Simulation summary

With r²SCAN, we obtain for InNi6Sn in P-6m2 a V/N of 12.6 Å^3/atom. Calculations on AsCu3Se4 in P-43m (at 1.5 GPa) with DFT-LDA (remark: without LO-TO splitting) yield a maximum zone-center phonon frequency (no LO-TO splitting) of 240 cm⁻¹.